DFT results

formula, case, functional, remark, result
gaseous SiF3(NH2), name: aminotrifluorosilane, ωB97M-V//ωB97X-D3(BJ), not checked against measurements; the ion is at best metastable; a dipole-bound anion wouldn't show in this basis, electron affinity E(optimized neutral) − E(optimized anion) -0.84 eV
gas-phase DEA reaction CHCl2I + e⁻ → CCl2I + H⁻, -, B2GP-PLYP-D3(BJ)//ωB97X-D3(BJ), not checked against measurements, thermodynamic threshold (T = 0 K) 3.31 eV